* CrF3(01-12) at its fivefold site, reaction Cr(CH3)3* → Cr vacancy + Cr(CH3)3(g) at a top Cr atom (originally bonded to 5 F), 1.27 nm² cell: rev-vdW-DF2//r²SCAN+rVV10 (remark: not checked against measurements; a state may be metastable; includes a rearrangement of the surface; its electronic state is in doubt) desorption energy of the etch product 2.61 eV
* fluorinated m-HfO₂(1̄11), F areal density 18.3 × 10¹⁴ cm⁻², reaction Hf(tfac)* + 3 F* → Hf vacancy + HfF3(tfac)(g) (tfac = trifluoroacetylacetonate) at a top Hf atom (originally bonded to 6 F; already out on the surface, 6.3 Å from its lattice site), rebuilt surface, 1.31 nm² simulation cell: r²SCAN+rVV10 (remark: not checked against measurements; the surface has many rebuilt forms, and lower ones may exist; the surface is metastable, as it has a lower form) desorption energy of the etch product 3.54 eV
* 5-coordinated surface site of ScF₃ (100), reaction Sc(CH3COO)* + 2 F* → Sc vacancy + ScF2(CH3COO)(g) at a top Sc atom (originally bonded to 5 F), lateral cell area of 1.62 nm²: rev-vdW-DF2//r²SCAN+rVV10 (remark: not checked against measurements; includes a rearrangement of the surface; the vacancy's form may be peculiar to r2SCAN+rVV10) desorption energy of the etch product 5.33 eV
* 6-fold site of α-AlF₃(011̄2), reaction Al(tfac)* + 2 F* → Al vacancy + AlF2(tfac)(g) (tfac = trifluoroacetylacetonate) at a top Al atom (originally bonded to 6 F), lateral cell area of 1.92 nm²: rev-vdW-DF2//r²SCAN+rVV10 (remark: not checked against measurements) desorption energy of the etch product 5.04 eV
* β-ZrF4(-111), reaction ZrI2* + 2 F* → Zr vacancy + ZrF2I2(g) at a top Zr atom (originally bonded to 6 F), 1.80 nm² cell: rev-vdW-DF2//r²SCAN+rVV10 (remark: not checked against measurements) desorption energy of the etch product 1.45 eV
* fluorinated rutile SnO₂ (110) facet with 9.3 × 10¹⁴ F atoms/cm², reaction Sn(C2H5)3* + F* → Sn vacancy + SnF(C2H5)3(g) at a top Sn atom (originally bonded to 5 O and 1 F), lateral cell area of 1.29 nm²: rev-vdW-DF2//r²SCAN+rVV10 (remark: not checked against measurements; a state may be metastable; sensitive to the slab's thickness) desorption energy of the etch product 2.05 eV
* MnCl2(10-14), reaction Mn(OiPr)* + Cl* → Mn vacancy + MnCl(OiPr)(g) at a top Mn atom (originally bonded to 5 Cl), 1.58 nm² cell: r²SCAN+rVV10 (remark: not checked against measurements) desorption energy of the etch product 3.13 eV
* Cl-terminated m-HfO₂(1̄11) (9.2 Cl nm⁻²), reaction Hf(CF3COO)* + 3 Cl* → Hf vacancy + HfCl3(CF3COO)(g) at a top Hf atom (originally bonded to 4 O and 3 Cl), lateral cell area of 1.31 nm²: r²SCAN+rVV10 (remark: not checked against measurements; includes the strain of a crowded layer; may include a rearrangement of the surface) desorption energy of the etch product 2.46 eV
* CuCl₂ surface with (001) orientation, reaction Cu(CH3COO)2* → Cu vacancy + Cu(CH3COO)2(g) at a top Cu atom (originally bonded to 4 Cl), lateral cell area of 1.67 nm²: HSE06-D3(BJ)//r²SCAN+rVV10 (remark: not checked against measurements; a lower magnetic state may exist; its electronic state is in doubt) desorption energy of the etch product 2.60 eV
* MgCl₂ surface with (101̄4) orientation, reaction Mg(CH3COO)2* → Mg vacancy + Mg(CH3COO)2(g) at a top Mg atom (originally bonded to 5 Cl), lateral cell area of 1.56 nm²: rev-vdW-DF2//r²SCAN+rVV10 (remark: not checked against measurements) desorption energy of the etch product 2.90 eV
* non-crystalline HfF₄, reaction Hf(Me2amd)2* + 2 F* → Hf vacancy + HfF2(Me2amd)2(g) (Me2amd = N,N'-dimethylacetamidinate) at a top Hf atom (originally bonded to 6 F), lateral cell area of 1.39 nm²: rev-vdW-DF2//r²SCAN+rVV10 (remark: not checked against measurements; a state may be metastable; one site of one small amorphous model) desorption energy of the etch product 2.59 eV
* GaF3(01-12) at its fivefold site, reaction Ga(OiPr)2* + F* → Ga vacancy + GaF(OiPr)2(g) at a top Ga atom (originally bonded to 5 F), 2.01 nm² cell: HSE06-D3(BJ)//r²SCAN+rVV10 (remark: not checked against measurements; a state may be metastable) desorption energy of the etch product 4.31 eV
* HfF₄ surface with (1̄11) orientation, reaction Hf(C2H5)2* + 2 F* → Hf vacancy + HfF2(C2H5)2(g) at a top Hf atom (originally bonded to 6 F), lateral cell area of 1.78 nm²: ωB97M-V//r²SCAN+rVV10 (remark: not checked against measurements) desorption energy of the etch product 3.04 eV
* adsorbate-free CaO(100), reaction Ca(tfac)2* + 2 H* (on O) → Ca vacancy holding 2 H + Ca(tfac)2(g) (tfac = trifluoroacetylacetonate) at a top Ca atom (originally bonded to 5 O), lateral cell area of 1.37 nm²: HSE06-D3(BJ)//r²SCAN+rVV10 (remark: not checked against measurements) desorption energy of the etch product 4.77 eV
* FeCl₂ surface with (101̄4) orientation, reaction Fe(NH3)* + 2 Cl* → Fe vacancy + FeCl2(NH3)(g) at a top Fe atom (originally bonded to 5 Cl), lateral cell area of 1.50 nm²: HSE06-D3(BJ)//r²SCAN+rVV10 (remark: not checked against measurements; includes a rearrangement of the surface; the vacancy's form may be peculiar to r2SCAN+rVV10) desorption energy of the etch product 3.38 eV
* MgF₂ surface with (110) orientation, reaction Mg(acnac)2* → Mg vacancy + Mg(acnac)2(g) (acnac = 4-iminopent-2-en-2-olate) at a top Mg atom (originally bonded to 5 F), lateral cell area of 1.58 nm²: r²SCAN+rVV10 (remark: not checked against measurements; a state may be metastable) desorption energy of the etch product 4.24 eV
* SnF₄ surface with (001) orientation, reaction Sn(DME)* + 4 F* → Sn vacancy + SnF4(DME)(g) (DME = 1,2-dimethoxyethane) at a top Sn atom (originally bonded to 6 F), lateral cell area of 1.65 nm²: rev-vdW-DF2//r²SCAN+rVV10 (remark: not checked against measurements) desorption energy of the etch product 3.23 eV
* LaCl₃ surface with (101̄0) orientation, reaction La(NH2)* + 2 Cl* → La vacancy + LaCl2(NH2)(g) at a top La atom (originally bonded to 8 Cl), lateral cell area of 1.96 nm²: HSE06-D3(BJ)//r²SCAN+rVV10 (remark: not checked against measurements) desorption energy of the etch product 5.19 eV
* bare bixbyite Sc₂O₃(111) surface, reaction Sc(CH3COO)3* + 3 H* (on O) → Sc vacancy holding 3 H + Sc(CH3COO)3(g) at a top Sc atom (originally bonded to 5 O), lateral cell area of 1.67 nm²: ωB97M-V//r²SCAN+rVV10 (remark: not checked against measurements; a state may be metastable) desorption energy of the etch product 6.07 eV
* fluorinated bixbyite Y2O3(111), with 3.1 F per nm², reaction Y(OCH3)2* + F* → Y vacancy + YF(OCH3)2(g) at a top Y atom (originally bonded to 3 O and 3 F), 1.94 nm² cell: r²SCAN+rVV10 (remark: not checked against measurements) desorption energy of the etch product 8.77 eV
* F-terminated bixbyite In₂O₃(111) (3.4 F nm⁻²), reaction In(CH3COO)2* + F* → In vacancy + InF(CH3COO)2(g) at a top In atom (originally bonded to 3 O and 3 F), lateral cell area of 1.78 nm²: HSE06-D3(BJ)//r²SCAN+rVV10 (remark: not checked against measurements; a state may be metastable) desorption energy of the etch product 5.48 eV
* LaF₃ surface with (0001) orientation, reaction La(SCH3)2* + F* → La vacancy + LaF(SCH3)2(g) at a top La atom (originally bonded to 9 F), lateral cell area of 1.33 nm²: r²SCAN+rVV10 (remark: not checked against measurements) desorption energy of the etch product 6.80 eV
* AgCl surface with (100) orientation, reaction AgBr* → Ag vacancy + AgBr(g) at a top Ag atom (originally bonded to 4 Cl), lateral cell area of 1.81 nm²: r²SCAN+rVV10 (remark: not checked against measurements; the whole slab distorted, so it may not be the real surface) desorption energy of the etch product 3.10 eV
* CoF2(110), reaction Co(acac)2* → Co vacancy + Co(acac)2(g) at a top Co atom (originally bonded to 5 F), 1.25 nm² cell: rev-vdW-DF2//r²SCAN+rVV10 (remark: not checked against measurements; another spin state is close in energy; crowded by its periodic images; its electronic state is in doubt) desorption energy of the etch product 2.02 eV
* adsorbate-free CuO(111), reaction Cu(Me2amd)2* + 2 H* (on O) → Cu vacancy holding 2 H + Cu(Me2amd)2(g) (Me2amd = N,N'-dimethylacetamidinate) at a top Cu atom (originally bonded to 3 O), lateral cell area of 1.39 nm²: r²SCAN+rVV10 (remark: not checked against measurements; a state may be metastable; another spin state is close in energy; crowded by its periodic images; r2SCAN+rVV10 distorts this crystal's cell) desorption energy of the etch product 3.50 eV
* non-crystalline HfOF₂, reaction HfH4* → Hf vacancy + HfH4(g) at a top Hf atom (originally bonded to 6 F), lateral cell area of 1.39 nm²: HSE06-D3(BJ)//r²SCAN+rVV10 (remark: not checked against measurements; one site of one small amorphous model) desorption energy of the etch product 4.64 eV
* pristine α-Al₂O₃(0001), reaction Al(SCH3)3* + 3 H* (on O) → Al vacancy holding 3 H + Al(SCH3)3(g) at a top Al atom (originally bonded to 3 O), lateral cell area of 1.37 nm²: rev-vdW-DF2//r²SCAN+rVV10 (remark: not checked against measurements) desorption energy of the etch product 6.15 eV
* adsorbate-free Cr₂O₃(011̄2), reaction Cr(HCOO)3* + 3 H* (on O) → Cr vacancy holding 3 H + Cr(HCOO)3(g) at a top Cr atom (originally bonded to 5 O), lateral cell area of 1.32 nm²: HSE06-D3(BJ)//r²SCAN+rVV10 (remark: not checked against measurements; a state may be metastable; the last uptake includes an O atom's return to its site) desorption energy of the etch product 5.58 eV
* (110) ZnF₂ with one additional ZnF₂ unit, reaction Zn(TMEDA)* + 2 F* → ZnF2(TMEDA)(g) (TMEDA = tetramethylethylenediamine) at the added Zn atom (originally bonded to 5 F), lateral cell area of 1.65 nm²: RPBE//r²SCAN+rVV10 (remark: not checked against measurements) desorption energy of the etch product 1.35 eV
* CdF₂ surface with (111) orientation, reaction Cd(HCOO)* + F* → Cd vacancy + CdF(HCOO)(g) at a top Cd atom (originally bonded to 7 F), lateral cell area of 1.50 nm²: HSE06-D3(BJ)//r²SCAN+rVV10 (remark: not checked against measurements; a state may be metastable) desorption energy of the etch product 4.18 eV
* (101̄4) NiCl₂ with one additional NiCl₂ unit, reaction NiBr2* → NiBr2(g) at the added Ni atom (originally bonded to 4 Cl), lateral cell area of 1.44 nm²: rev-vdW-DF2//r²SCAN+rVV10 (remark: not checked against measurements; its electronic state is in doubt) desorption energy of the etch product 1.08 eV